Computed values

Crystal, System, Method, Remark, Phonon heat conductivity for 1 × 10²¹ defects per cubic centimeter at 300 K [W/(m·K)]
4H-SiC, "Sn_{C}, 4H phase, defect on the C h site, charge state +1, 1 unpaired spin, without free-carrier scattering, orientationally averaged", HSE06 (partly with r2SCAN force constants) + T-matrix and Boltzmann transport, "the same calculation in r2SCAN missed its lab check on dopants that give free carriers; the defect's scattering is probably a little low; leaves out scattering by the defect's spin or reorientation; rough, as it's largely extrapolated to long waves; rough, as its electronic state depends on the k-points", 37.7